First-principles data

Ta8Nb3 in C2/m, (110) surface, 8.9 Å film by DFT (PBEsol) => γ<sub>surf</sub> 2.77 J/m²
hexagonal KPbP(11-20) in P6<sub>3</sub>mc, hexagonal, thickness t = 4.1 Å by HSE06 hybrid DFT => γ<sub>surf</sub> 0.34 J/m²
orthorhombic RuIrCo<sub>4</sub>(010) in Amm2, orthorhombic, thickness t = 6.5 Å by HSE06 hybrid DFT (remark: doubtful: it includes the strain energy of another functional's geometry) => γ<sub>surf</sub> 1.98 J/m²
tetragonal V<sub>3</sub>Cr<sub>2</sub>Ru(101) in P4/mmm, tetragonal, thickness t = 5.5 Å by DFT (PBEsol) => γ<sub>surf</sub> 3.53 J/m²
Cd5S3Se2 in Imm2, (100) surface, 8.4 Å film by HISS (remark: doubtful: it includes the strain energy of another functional's geometry) => γ<sub>surf</sub> 0.40 J/m²
monoclinic NbCrTe<sub>5</sub>(001) in P2<sub>1</sub>/m, monoclinic, thickness t = 20.1 Å by r2SCAN meta-GGA (remark: doubtful: it includes the strain energy of another functional's geometry) => γ<sub>surf</sub> 0.37 J/m²
Ce2O2S in P-3m1, (11-20) surface, 7.8 Å film by DFT (PBEsol) => γ<sub>surf</sub> 1.10 J/m²
NiSn3 in P63/m, (0001) surface, 4.0 Å film by DFT (PBEsol) => γ<sub>surf</sub> 0.70 J/m²
tetragonal Ba<sub>2</sub>Cd(110) in I4/mmm, tetragonal, thickness t = 17.8 Å by HSE06 hybrid DFT (remark: doubtful: it includes the strain energy of another functional's geometry) => γ<sub>surf</sub> 0.36 J/m²
rhombohedral Sc<sub>4</sub>Ru<sub>2</sub>ZnGa(11-20) in R-3m, rhombohedral, thickness t = 11.4 Å by r2SCAN meta-GGA => γ<sub>surf</sub> 1.56 J/m²
Nb3N2 in R-3c, (10-11) surface, 8.7 Å film by HSE06 hybrid DFT (remark: doubtful: it includes the strain energy of another functional's geometry) => γ<sub>surf</sub> 2.49 J/m²
tetragonal Gd<sub>2</sub>Pd<sub>2</sub>In(100) in P4/mbm, tetragonal, thickness t = 3.8 Å by r2SCAN meta-GGA => γ<sub>surf</sub> 1.30 J/m²
LaRhNiSnAs in P4/nmm, (100) surface, 12.8 Å film by SevenNet-0 (machine-learned potential) => γ<sub>surf</sub> 0.71 J/m²
NaNiO2 in Pmmn, (100) surface, 4.2 Å film by r2SCAN+rVV10 => γ<sub>surf</sub> 2.09 J/m²
rhombohedral HgZn<sub>4</sub>S<sub>3</sub>Te<sub>2</sub>(11-20) in R3m, rhombohedral, thickness t = 8.1 Å by PBEsol+D3(BJ) => γ<sub>surf</sub> 0.54 J/m²
trigonal Cd<sub>3</sub>STe<sub>2</sub>(11-20) in P3m1, trigonal, thickness t = 4.4 Å by DFT (PBEsol) => γ<sub>surf</sub> 0.22 J/m²